* Ti2Ir6B (P4/mmm), Ir-site Fe (13-fold site), 1 in 24: PET-OMat-S (machine-learned potential) substitutional energy 0.62 eV
* Ca2Au4Ga3Sn (C222), Au-site Zn (site 3 of 3), 1 in 12: PBEsol (remark: doubtful) substitutional energy 0.68 eV
* IrRhNi2 (P4mm), Cu substituting for Ni (next to 4 Ir and 8 Ni), 1 in 16: r²SCAN (remark: doubtful) substitutional energy 0.15 eV
* LaPd6In (P4/mmm), In-site Sn, 1 in 4: r²SCAN+D3(BJ)-ATM substitutional energy -0.18 eV
* KCd2Zn2As3 (R-3m), As-site Se (4-fold site), 1 in 12: PBEsol (remark: doubtful) substitutional energy -0.37 eV
* enargite (Cu3AsS4), Cu-site Hg (site 1 of 2), 1 in 12: PBEsol substitutional energy 0.88 eV
* ZrTe3 (P21/m), Ti substituting for Zr, 1 in 8: optB88-vdW (remark: doubtful: it includes the strain energy of another functional's geometry) substitutional energy 0.96 eV
* Mg3Ru2Ga3 (P-62m), Co substituting for Ru, 1 in 6: WC (remark: doubtful: it includes the strain energy of another functional's geometry) substitutional energy 0.41 eV
* CdSnAsSb (Cc), Cd-site Mg, 1 in 8: r²SCAN substitutional energy -0.68 eV
* Hf3NbAl8 (Cm), Al-site Zn (site 2 of 4), 1 in 24: r²SCAN+SOC (remark: doubtful: it includes the strain energy of another functional's geometry) substitutional energy -0.24 eV
* NaInTiF6 (P312), Cl substituting for F, 1 in 18: PBEsol substitutional energy 2.15 eV
* Ta2PdS6 (C2/m), Ta-site W, 1 in 6: rVV10 substitutional energy 1.71 eV
* NiAs-type AlP (P63/mmc), P-site C, 1 in 18: PET-OMAD-S (machine-learned potential) substitutional energy 2.19 eV
* HfNbCS (P-6m2), Ta substituting for Nb, 1 in 8: PBEsol substitutional energy 0.17 eV
* Zr7P4 (P-1), P-site S (site 4 of 4), 1 in 16: HSE06 substitutional energy 0.12 eV
* FeIr4Co3 (C2/m), Ir-site Ru, 1 in 16: r²SCAN (remark: doubtful: the cells may be in different spin or electronic states, so their differences needn't come from the stated change) substitutional energy 0.35 eV